According to HSE06 hybrid DFT, a near-interfacial V_Si center in a Si2N2O-on-Si(001) stack (on the Si side, 3.5 Å from interface 2, site with 4 Si nearest neighbors, Fermi level at the Si valence band maximum, Si reservoir) (remark: one site in one model; includes a wider rearrangement of the stack; its rebonding leaves an atom further out short of a bond; not checked against measurements) has a defect formation energy in charge state +2 of 2.39 eV and a defect formation energy in charge state +1 of 2.07 eV.
At the r2SCAN meta-GGA level, O_i near the a-HfO2/a-In2O3 interface (2.4 Å into the amorphous HfO2 from interface 1, bonded to 1 Hf + 2 O at charge +2, bonded to 2 Hf + 2 In at charge -2, Fermi level at the VBM of amorphous In2O3, against O2 molecules) (remark: one site in one model; its depth differs with its charge; not checked against measurements) shows a defect formation energy in charge state +2 of 0.76 eV.